First-principles data

Formula	Symmetry	Case	Functional	Remark	Result
rhombohedral MoCo₃	R3̄m	-	r2SCAN	-	density 10.00 g/cc; average nearest-neighbor distance ⟨dNN⟩ 2.476 Å; lattice constant a 5.046 Å; unit cell dimension c 18.48 Å; avg. NN distance at the Mo site (12 neighbors) 2.529 Å
Ni6Cu2Sn4BiSb	P1	on the lattice of Ni6Au2Sn4BiSb	PBEsol	-	N(E) within ~0.4 eV of EF 0.505 states/eV per atom
trigonal HgMnTe₂	P3m1	-	vdW-DF2	not the ground state	net magnetization 1.2 μ_B/atom
tetragonal ordered Co₃Al₀.₅Ga₀.₅	P4/mmm	(110)-plane biaxial strain: +1.5%, cell clamped out of plane	CHGNet 0.3.0 (machine-learned potential)	doubtful: it relaxed to a cell whose proportions differ from the given one's by over 8%	energy relative to the unstrained structure 5.500 meV/atom; ⟨σ∥⟩ (tension positive) 5.135 GPa
Ni3Tl2Se2	R-3m	-	PBEsol	-	cell volume per atom 17 Å³ per atom
monoclinic C₁₂H₁₆CdN₂O₈	C2/m	under an applied pressure of 6 GPa	LDA	-	calculated bandgap energy 2.5 eV
orthorhombic Pd₄NiCuSn₂	Pmmm	under +4.5% shear between [010] and [001]	r2SCAN	-	average nearest-neighbor distance ⟨dNN⟩ 2.682 Å; minimum distance from Ni to its nearest neighbors 2.637 Å; longest Ni–neighbour distance in the first coordination sphere 2.802 Å
trigonal SnMnCrO₆	P312	-	MACE-MPA-0 (machine-learned potential)	without LO-TO splitting	top zone-centre optical mode 642 1/cm
tetragonal KZn₄As₃	P4/mmm	-	HSE06	-	calculated Eg^dir 0.771 eV
HoGa2	Fd-3m	on the lattice of HoAl2	PBEsol	-	net magnetization 1.2 μ_B/atom
G-phase MnAl₁₂	-	(001) plane strained biaxially by -0.75%	HSE06	-	N(E) within ~0.4 eV of EF 0.195 states/eV per atom
cubic Pb₂ZnWO₆	Fm3̄m	-	CHGNet 0.3.0 (machine-learned potential)	without LO-TO splitting	top zone-centre optical mode 811 1/cm
monoclinic C₈H₈Br₄	P2₁/c	under an applied pressure of 0.5 GPa	r²SCAN+D3(BJ)	-	reciprocal of the direction-averaged inverse hole effective mass 1.416 m₀
OCl2	I41/amd	at 0.5 GPa	HSE06+D3	-	electron effective mass 1.23 m₀
rhombohedral GdPtAl₄Ge₂	R3̄m	-	SevenNet-l3i5 (machine-learned potential)	-	lowest zone-centre optic mode frequency (negative when imaginary) 50.98 1/cm
Co2In3MnS8	R-3m	-	PBEsol+SOC	-	net magnetization 0.6 μ_B/atom
Mg4SnTe4Se	Cm	-	PBEsol	doubtful	electron effective mass 0.80 m₀
Ni7PtSn8	P-3m1	-	WC	-	calculated bandgap energy 0.0 eV
tetragonal NbW₈	I4/mmm	(001) plane strained biaxially by -3%	r2SCAN	-	N(E) within ~0.2 eV of EF 0.363 states/eV per atom; energy relative to the unstrained structure 54.47 meV/atom; ⟨σ∥⟩ (tension positive) -18.52 GPa
tetragonal Cu₂ZnSnS₄	I4̄2m	+2.25% axial strain along [110] at fixed cross-section	HSE06	-	average nearest-neighbor distance ⟨dNN⟩ 2.355 Å; minimum distance from S to its nearest neighbors 2.340 Å; longest S–neighbour distance in the first coordination sphere 2.432 Å
hexagonal Zr₄C₂SbS	P6̄m2	-	TM	-	cell volume per atom 16 Å³ per atom
monoclinic CoNiAl₂	P2₁/m	-	PBEsol	-	lowest zone-centre optic mode frequency (negative when imaginary) 115.7 1/cm
BeCd2SSe2	Cm	-	r2SCAN	-	cell volume per atom 23 Å³ per atom
tetragonal CoAuCu₂In₈	I4/mmm	-	r2SCAN	-	cell volume per atom 21 Å³ per atom